{"compound": "GaAl2N2As", "space_group": "P21", "method": "GGA-PBE", "remark": "without LO-TO splitting", "maximum zone-center phonon frequency (no LO-TO splitting) [cm^-1]": 639}
{"compound": "Sn3Cu2AuNi6", "space_group": "P-3m1, no. 164", "method": "MACE-MPA-0 (machine-learned potential)", "remark": "without LO-TO splitting", "maximum zone-center phonon frequency (no LO-TO splitting) [cm^-1]": 207}
{"compound": "IrScSi3", "space_group": "I4mm, no. 107", "method": "MACE-MPA-0 (machine-learned potential)", "remark": "without LO-TO splitting", "maximum zone-center phonon frequency (no LO-TO splitting) [cm^-1]": 406}
{"compound": "Ni2Cu3", "space_group": "C2/m", "method": "PET-OMat-S (machine-learned potential)", "remark": "without LO-TO splitting", "maximum zone-center phonon frequency (no LO-TO splitting) [cm^-1]": 252}